crystal	symmetry	theory	result
Al4GaAsSb4	Cm	r2SCAN	mean distance from Ga to its 4 nearest neighbours 2.603 Å; mean distance from Al to its 4 nearest neighbours 2.641 Å
InScGa2Al2N6	Cm	PBE	mean distance from Ga to its 4 nearest neighbours 1.983 Å; mean distance from Sc to its 4 nearest neighbours 2.094 Å